Ga3Pt8Pr3 (space group Immm)
functional: r²SCAN with the coupling to phonons
Sommerfeld coefficient γ in r2SCAN: 33.11 mJ/(mol K²)

ZnCdGe2P4 (space group I-4)
functional: DFT-HSE06
calculated least direct gap: 1.89 eV
calculated band gap with spin-orbit coupling: 1.85 eV
density: 4.36 g/cm³
energy above competing phases: 10 meV/atom

InNaO2 (space group R-3m)
functional: r²SCAN with independent particles and HSE06's gap, where absorption reaches 1 per μm
remark: by direct transitions alone, 0.49 eV above the indirect gap
photon energy at which absorption reaches 1 per μm: 4.30 eV

WTiCa2O6 (space group P21/c)
functional: r²SCAN+U+rVV10
largest atomic moment: 0.84 μB
magnetisation: 0.00 T
lead of parallel spins over the best other order: -15 meV per magnetic atom

MgLaCaSbO6 (space group Pc)
functional: r²SCANh
volume: 12.2 Å³ per atom

CuLaOTe (001) (space group P4/nmm)
functional: r²SCAN+rVV10
surface energy: 0.89 J/m²

In4Au3K (space group P4/mmm)
functional: a learned potential
height above the crystal of the lowest other structure that a search finds, as a learned potential, and not DFT, relaxes both: -17 meV per atom

Ag2MgGeS4 (space group I-4)
functional: Boltzmann equation in r²SCAN
share of the lattice thermal conductivity that is tunnelling between modes at 300 K by the Boltzmann equation in r2SCAN: 21.96 %
ratio of the lattice thermal conductivity in r2SCAN at 300 K in the best direction to that in the worst: 1.16
lattice thermal conductivity in r2SCAN at 300 K in the worst direction: 0.61 W/(m K)
mean width of the phonons, as a share of their frequency, in r2SCAN at 300 K: 5.1 %
mean lattice thermal conductivity at 300 K by the Boltzmann equation in r2SCAN: 0.68 W/(m K)

Na2UTeO7 (space group Imma)
functional: DFT-r2SCAN
net moment: 0.00 μB per atom

AgCu2AsS4 (space group I-42m), (001) surface
functional: DFT-r2SCAN
remark: may be polar
surface energy: 0.57 J/m²

HgMgTe2 (space group I-42d), temperature: 600, bands: hse06, carriers: holes, doping: 19
functional: strained cells' levels (r²SCAN, without spin-orbit coupling)
holes' deformation potential: 1.0 eV

Sn2Na2Se5 (space group Pbca)
functional: DFT-HSE06
calculated band gap: 1.95 eV